With DFT-LDA, we obtain for interstitial H in Al3BO6 (P21) a lattice volume expansion due to a single hydrogen interstitial of 10.6 Å3 and a change in total magnetic moment of the cell on adding one H atom of 0.00 μ_B.
Calculations on a hydrogen interstitial in Pt2GdBa (Pmn21) with r²SCAN yield a lattice volume expansion due to a single hydrogen interstitial of 4.6 Å3 and a change in total magnetic moment of the cell on adding one H atom of -14.66 μ_B.
Calculations on a hydrogen interstitial in lithium metaborate (LiBO2) (Pna21) with r²SCAN yield a lattice volume expansion due to a single hydrogen interstitial of 10.9 Å3 and a change in total magnetic moment of the cell on adding one H atom of 1 μ_B.